First-principles data

At the r2SCAN level, Sr on Hf's site next to Y on Zr's site in HfZrO4 [Pc] (an ordered alloy) shows a metastable transition level above valence band (-1/-2) of 0.57 eV and a metastable transition level above valence band (-2/-3) of 0.50 eV. At the r2SCAN level, monoclinic Ba₂Ir₃O₁₀(001) [C2/m] (a half-occupied layer of O termination above IrO₂) shows a moment within spheres of topmost atoms (Ir) of 0.27 μB and a moment within spheres of topmost atoms (O) of 0.19 μB. According to HSE06, P migration by the interstitial mechanism in BeO [P63mc] (wurtzite, charge -1) has a migration barrier (in all three dimensions) of 1.05 eV. According to HSE06, the (010) surface of BaAg2SiS4 [I222] (ending in 2 S over BaAg2Si, from the bulk band edges) has an ionization energy of 5.4 eV.